Computed values

Task: estimate the HSE06 ΔSCF on r2SCAN+rVV10 geometries result for a surface Mg atom (bonded to 5 O; 2.2 Å below the adsorbate-free surface's top heavy atom) beside intact adsorbed SiH2Cl2 on clean MgO(100) slab (coverage 0.71 per nm²) (remark: its lab check passed, but had no case like this; a bond of the surface opens).
Answer: Mg 2p3/2 core-level shift with respect to the substrate line 0.50 eV